Calculated properties

Task: estimate the r2SCAN result for substitutional Cu on the Ga site at the Ga core of a Lomer dislocation in GaAs in #216 (Burgers vector 1/2⟨110⟩, line along ⟨110⟩, glide plane (001), core structure: 5/7 ring, one defect per 16.0 Å of line) (remark: the crystal between the cell's cores is strongly sheared).
Answer: distance from Cu to its nearest atom (at the core, charge -1) 2.35 Å, Löwdin charge of Cu (at the core, charge -1) 0.78 e, Hirshfeld moment of Cu (at the core, charge -1) 0.20 μB, distance of its best site from the core's centre (charge -1) 9.0 Å and excess Voronoi volume of its best site in the clean core (charge -1) 1.5 %